hafnium monoboride(0 0 1) surface [Cmcm], 11.2 Å thick layer by PET-OMat-S (machine-learned potential) => surface energy 2.6 J/m2
ZnCs2Si(0 1 0) surface [Cmcm], 15.5 Å thick layer by PET-MAD-S 1.6 (machine-learned potential) => surface energy 0.4 J/m2